Computed values

MnRuO4 [Cmmm, no. 65] / r2SCAN+U / theoretical bandgap energy 0.00 eV
CsPb2F5 [P-3m1, no. 164] / HSE06 hybrid DFT / theoretical bandgap energy 5.08 eV
ordered CoGa0.5Al0.5 [Fm-3m, no. 225] / r2SCAN meta-GGA / theoretical bandgap energy 0.00 eV
RaGa2Cl8 [I-4, no. 82] / HSE06 hybrid DFT / theoretical bandgap energy 5.60 eV
ScAlP2 [I-42d, no. 122] / r2SCANh / theoretical bandgap energy 2.21 eV
LiTlMgTe2 [I-4m2, no. 119] / HSEsol / theoretical bandgap energy 2.02 eV
Li8Sb2Te [Immm, no. 71] / r2SCAN meta-GGA / theoretical bandgap energy 1.31 eV
rutile-type rhodium(IV) oxide / r2SCAN meta-GGA / theoretical bandgap energy 0.00 eV
Sc3CNF2 [P2/m, no. 10] / HSE06 hybrid DFT / theoretical bandgap energy 0.82 eV
silver(I) cyanide [R3m, no. 160] / HSE06 hybrid DFT / theoretical bandgap energy 4.16 eV
α-cristobalite aluminum orthophosphate / DD-r2SCANH / theoretical bandgap energy 10.57 eV [measured: AlPO4 (phase not stated): optical gap 8.1 eV]
PtSbTe [P213, no. 198] / r2SCAN meta-GGA / theoretical bandgap energy 0.00 eV
chromium(III) hydride [R-3c, no. 167] / r2SCAN meta-GGA / theoretical bandgap energy 2.00 eV
CrO2Cl2 [Fmm2, no. 42] / DFT (PBE) / theoretical bandgap energy 2.25 eV
Ca4Bi2O [I4/mmm] / HSE06 hybrid DFT / theoretical bandgap energy 1.42 eV
CeTiB4 [P6/mmm] / r2SCAN meta-GGA / theoretical bandgap energy 0.00 eV